{"compound": "tetragonal CaMgIn2Al intermetallic", "space_group": "I-4m2, no. 119", "method": "MACE-MPA-0 (machine-learned potential)", "minimum optical phonon frequency ω_min at the Γ point (imaginary modes negative) [cm^-1]": 54.40}
{"compound": "hexagonal CaCdPH", "space_group": "P63mc, no. 186", "method": "r2SCAN", "mass density [g/cc]": 4.011, "average nearest-neighbor distance [Å]": 2.202, "unit-cell edge length a [Å]": 4.244, "length of lattice vector c [Å]": 9.794, "mean first-shell distance at the Cd site [Å]": 1.859}
{"compound": "monoclinic InSbF6", "space_group": "C2/m, no. 12", "system": "uniaxial strain ε = -3% along [100]", "method": "HSE06", "unit-cell edge length a [Å]": 10.00, "unit-cell parameter b [Å]": 6.077, "length of lattice vector c [Å]": 5.860, "mass density [g/cc]": 3.935, "average nearest-neighbor distance [Å]": 2.099, "shortest In nearest-neighbour distance [Å]": 2.085}
{"compound": "rhombohedral ZnGa2AsPO7", "space_group": "R3, no. 146", "method": "r2SCAN", "theoretical Eg [eV]": 3.15}
{"compound": "tetragonal Ir4Cu3Al intermetallic", "space_group": "I4/mmm, no. 139", "method": "PBEsol", "V/N [Å^3/atom]": 12.9}
{"compound": "rhombohedral SnZnSeTe", "space_group": "R3m, no. 160", "method": "PET-OMAD-S (machine-learned potential)", "remark": "doubtful: it includes the strain energy of another functional's geometry", "heat of formation [eV atom⁻¹]": -0.28}
{"compound": "orthorhombic Al5N3PAs", "space_group": "Imm2, no. 44", "method": "PBEsol", "N(E) within ~0.4 eV of EF [states/eV per atom]": 0.060}
{"compound": "trigonal yttrium lutetium aluminum oxide (YLuAl2O6)", "space_group": "P-3m1, no. 164", "method": "vdW-DF-C09", "theoretical Eg [eV]": 3.54}
{"compound": "FeCo8", "space_group": "I4/mmm", "system": "+2% uniaxial strain along [110]", "method": "EAM (force field)", "E_strained − E_unstrained [meV atom⁻¹]": 0.800, "uniaxial normal stress (compression negative) [GPa]": 1.560}
{"compound": "tetragonal barium vanadium nickel phosphide (BaVNiP2)", "space_group": "I-4m2, no. 119", "system": "+2% (001) biaxial strain, out-of-plane dimension fixed", "method": "PBEsol", "N(E) within ~0.2 eV of EF [states/eV per atom]": 0.400, "spin polarization near EF [%]": 55.33, "largest atomic spin magnetic moment [μ_B]": 0.987, "magneto-crystalline anisotropy energy per atom (positive values indicate an easy axis) [meV atom⁻¹]": 0.005, "magnetocrystalline anisotropy energy per unit volume (positive values favor an easy axis) [MJ/m³]": 0.040, "orbital moment of the most magnetic element [μ_B]": -0.005}
{"compound": "triclinic ordered CdS0.4Se0.4Te0.2", "space_group": "P1, no. 1", "system": "Cm atomic arrangement with 58% mixed pairs", "method": "HSE06", "remark": "doubtful: it includes the strain energy of another functional's geometry", "ΔE relative to the C2/m configuration [meV atom⁻¹]": 0.551}
{"compound": "monoclinic BaSiP2O8", "space_group": "C2/m, no. 12", "system": "-0.8% biaxial strain parallel to (001)", "method": "r2SCAN", "V/N [Å^3/atom]": 12.3}
{"compound": "tetragonal barium lutetium tantalate", "space_group": "P4/mmm, no. 123", "method": "TPSS", "remark": "doubtful: it includes the strain energy of another functional's geometry", "heat of formation [eV atom⁻¹]": -3.17}
{"compound": "RuP", "space_group": "Pnma", "system": "at 4 GPa", "method": "PET-OMat-S (machine-learned potential)", "V/N [Å^3/atom]": 13.3}
{"compound": "monoclinic Ti2TaW6 intermetallic", "space_group": "C2/m, no. 12", "method": "MS2", "N(E) within ~0.2 eV of EF [states/eV per atom]": 0.829}
{"compound": "orthorhombic ordered Rb2K4Sb0.5As0.5Bi", "space_group": "Imm2, no. 44", "system": "pressure: 1 GPa", "method": "PBE0", "theoretical Eg [eV]": 1.11}
{"compound": "RbCeS2", "space_group": "R-3m", "system": "+6.75% shear strain between [11-20] and [0001]", "method": "PET-OMat-S (machine-learned potential)", "E_strained − E_unstrained [meV atom⁻¹]": 8.360, "τ [GPa]": 1.354}
{"compound": "ZrNbRu2Co2", "space_group": "Imm2", "method": "r2SCAN+rVV10", "V/N [Å^3/atom]": 14.3}
{"compound": "TaAg3", "space_group": "Pm-3m", "method": "PBEsol", "V/N [Å^3/atom]": 17.1}
{"compound": "triclinic C4H5NO4Se", "space_group": "P-1, no. 2", "method": "rVV10", "remark": "doubtful", "conduction-band effective mass [m0]": 1.86}
{"compound": "tetragonal RhPd4Zn5 intermetallic", "space_group": "P4/mmm, no. 123", "method": "r2SCAN", "V/N [Å^3/atom]": 13.8}
{"compound": "CaPb3", "space_group": "Pm-3m", "method": "PET-OMat-S (machine-learned potential)", "remark": "without LO-TO splitting", "highest phonon wavenumber at q = 0 (without LO–TO splitting) [cm^-1]": 142}
{"compound": "tetragonal barium bismuth nitride (BaBi2N2)", "space_group": "I4/mmm, no. 139", "method": "PET-MAD-S 1.6 (machine-learned potential)", "second-order elastic constant C11 [GPa]": 85.98, "second-order elastic constant C12 [GPa]": 93.71, "second-order elastic constant C13 [GPa]": 21.44, "second-order elastic constant C33 [GPa]": 86.49, "second-order elastic constant C44 [GPa]": -7.89}
{"compound": "Mg3Pd4Cd2", "space_group": "P-3m1", "method": "MACE-MPA-0 (machine-learned potential)", "remark": "without LO-TO splitting", "highest phonon wavenumber at q = 0 (without LO–TO splitting) [cm^-1]": 253}